Calculations on the second transition state in the aqueous cleavage of the Zn-O bond of Zn(OH)(H2O)2-OZn(OH)(H2O)2 (a cluster model of an oxide of In, Ga, Zn or Sn, such as IGZO or ITO) by H2SO4 (3 further explicit waters, etchant at 1 mol/L, its parts already together, a path on which the metal first binds the new group; at this point: Zn-O breaks and H transfer) with ωB97M-V/SMD//B3LYP-D4 yield a Zn-O Wiberg bond order (bond to the leaving group) of 0.04, an intrinsic atomic orbital charge on the central Zn of 1.55 e and an intrinsic atomic orbital charge on the leaving O of -1.08 e.
With ωB97M-V/SMD//B3LYP-D4, we obtain for the intermediate in the aqueous cleavage of the Zn-O bond of Zn(OH)(H2O)2-OGa(OH)2(H2O) (a cluster model of an oxide of In, Ga, Zn or Sn, such as IGZO or ITO) by HF (3 further explicit waters, etchant at 1 mol/L, a path on which the metal first binds the new group; at this point: with the bond whole and a new group other than water on the metal) a Zn-O Wiberg bond order (bond to the leaving group) of 0.16, an intrinsic atomic orbital charge on the central Zn of 1.59 e, an intrinsic atomic orbital charge on the leaving O of -0.98 e and a Zn-F Wiberg bond order (new bond) of 0.19.
With ωB97M-V/SMD//B3LYP-D4, we obtain for the intermediate in the aqueous cleavage of the Zn-O bond of Zn(OH)(H2O)2-OGa(OH)2(H2O) (a cluster model of an oxide of In, Ga, Zn or Sn, such as IGZO or ITO) by HCl (3 further explicit waters, etchant at 1 mol/L, its parts already together, a path on which the metal first binds the new group; at this point: with the bond whole and a new group other than water on the metal) a Zn-O Wiberg bond order (bond to the leaving group) of 0.15, an intrinsic atomic orbital charge on the central Zn of 1.51 e, an intrinsic atomic orbital charge on the leaving O of -0.98 e and a Zn-Cl Wiberg bond order (new bond) of 0.30.
Calculations on the second transition state in the aqueous cleavage of the Zn-O bond of Zn(OH)(H2O)2-OSn(OH)3 (a cluster model of an oxide of In, Ga, Zn or Sn, such as IGZO or ITO) by H2O2 (keeping its O-O bond) (3 further explicit waters, etchant at 1 mol/L, a path on which the metal first binds the new group; at this point: 2 Zn-O bonds break) with ωB97M-V/SMD//B3LYP-D4 yield a Zn-O Wiberg bond order (bond to the leaving group) of 0.03, an intrinsic atomic orbital charge on the central Zn of 1.55 e and an intrinsic atomic orbital charge on the leaving O of -0.91 e.
Calculations on the first transition state in the aqueous cleavage of the Zn-O bond of Zn(OH)(H2O)2-OGa(OH)2(H2O) (a cluster model of an oxide of In, Ga, Zn or Sn, such as IGZO or ITO) by F⁻ (3 further explicit waters, etchant at 1 mol/L, a path on which the metal first binds the new group; at this point: Zn-F forms) with ωB97M-V/SMD//B3LYP-D4 yield a Zn-O Wiberg bond order (bond to the leaving group) of 0.16, an intrinsic atomic orbital charge on the central Zn of 1.55 e, an intrinsic atomic orbital charge on the leaving O of -0.97 e and a Zn-F Wiberg bond order (forming bond) of 0.04.
With ωB97M-V/SMD//B3LYP-D4, we obtain for the second transition state in the aqueous cleavage of the Zn-O bond of Zn(OH)(H2O)2-OZn(OH)(H2O)2 (a cluster model of an oxide of In, Ga, Zn or Sn, such as IGZO or ITO) by NH3 (3 further explicit waters, etchant at 1 mol/L, a path on which the metal first binds the new group; at this point: Zn-O breaks) a Zn-O Wiberg bond order (bond to the leaving group) of 0.05, an intrinsic atomic orbital charge on the central Zn of 1.53 e and an intrinsic atomic orbital charge on the leaving O of -1.07 e.
Calculations on the intermediate in the aqueous cleavage of the Zn-O bond of Zn(OH)(H2O)2-OZn(OH)(H2O)2 (a cluster model of an oxide of In, Ga, Zn or Sn, such as IGZO or ITO) by F⁻ (3 further explicit waters, etchant at 1 mol/L, a path on which the metal first binds the new group; at this point: with the bond whole and a new group other than water on the metal) with ωB97M-V/SMD//B3LYP-D4 yield a Zn-O Wiberg bond order (bond to the leaving group) of 0.16, an intrinsic atomic orbital charge on the central Zn of 1.55 e, an intrinsic atomic orbital charge on the leaving O of -1.11 e and a Zn-F Wiberg bond order (new bond) of 0.17.
Calculations on the first transition state in the aqueous cleavage of the Zn-O bond of Zn(OH)(H2O)2-OSn(OH)3 (a cluster model of an oxide of In, Ga, Zn or Sn, such as IGZO or ITO) by HF with H3O⁺ (3 further explicit waters, etchant at 1 mol/L, its parts already together, a path on which the metal first binds the new group; at this point: Zn-F forms) with ωB97M-V/SMD//B3LYP-D4 yield a Zn-O Wiberg bond order (bond to the leaving group) of 0.17, an intrinsic atomic orbital charge on the central Zn of 1.58 e and an intrinsic atomic orbital charge on the leaving O of -0.97 e.
Calculations on the intermediate in the aqueous cleavage of the Zn-O bond of Zn(OH)(H2O)2-OZn(OH)(H2O)2 (a cluster model of an oxide of In, Ga, Zn or Sn, such as IGZO or ITO) by HF (3 further explicit waters, etchant at 1 mol/L, a path on which the metal first binds the new group; at this point: with the bond whole and a new group other than water on the metal) with ωB97M-V/SMD//B3LYP-D4 yield a Zn-O Wiberg bond order (bond to the leaving group) of 0.16, an intrinsic atomic orbital charge on the central Zn of 1.56 e, an intrinsic atomic orbital charge on the leaving O of -1.10 e and a Zn-F Wiberg bond order (new bond) of 0.19.
Calculations on the first transition state in the aqueous cleavage of the Zn-O bond of Zn(OH)(H2O)2-OGa(OH)2(H2O) (a cluster model of an oxide of In, Ga, Zn or Sn, such as IGZO or ITO) by HF2⁻ (3 further explicit waters, etchant at 1 mol/L, a path on which the metal first binds the new group; at this point: Zn-F forms) with ωB97M-V/SMD//B3LYP-D4 yield a Zn-O Wiberg bond order (bond to the leaving group) of 0.17, an intrinsic atomic orbital charge on the central Zn of 1.57 e, an intrinsic atomic orbital charge on the leaving O of -0.98 e and a Zn-F Wiberg bond order (forming bond) of 0.04.